First-principles data

* TaW5Mo6 (space group Immm), neutral W vacancy (site 1 of 3), 24-atom cell, from the pure elements: HSE06 (remark: doubtful: it includes the strain energy of another functional's geometry) formation energy 4.7 eV
* As3 Ga4 In1 Sb2 (space group R3m): r2SCAN volume 26 Å³/atom
* N2 O3 Ti2 Zr1 (space group C2/m): HSE06 theoretical widest gap near the Fermi level 3.165 eV, theoretical gap between filled and empty levels 3.165 eV
* Ti5Te (space group Cmmm): BEEF-vdW density of states within about 0.4 eV of the Fermi level 1.324 states/eV per atom